{"compound": "RuCo", "space_group": "R-3m", "method": "WC", "remark": "not the ground state", "density of states within about 0.2 eV of the Fermi energy [states/eV per atom]": 1.386, "average band velocity magnitude at EF [10⁵ m/s]": 4.045, "spin polarisation near the Fermi level [%]": -4.93, "maximum spin magnetic moment on a single atom [Bohr magnetons]": 0.879}
{"compound": "GaB3As4", "space_group": "Imm2", "system": "under 3 GPa pressure", "method": "rev-vdW-DF2", "density of states within about 0.2 eV of the Fermi energy [states/eV per atom]": 0.121}
{"compound": "TiH2", "space_group": "Fm-3m", "system": "on the lattice of ZrH2", "method": "GGA-PBE", "density of states within about 0.2 eV of the Fermi energy [states/eV per atom]": 0.755, "average band velocity magnitude at EF [10⁵ m/s]": 1.609, "elastic tensor component C11 [GPa]": 51.95, "elastic tensor component C12 [GPa]": 40.57, "elastic tensor component C44 [GPa]": -13.06}
{"compound": "CuWSe4", "space_group": "P2/m", "method": "LDA (VWN)", "density of states within about 0.2 eV of the Fermi energy [states/eV per atom]": 0.478}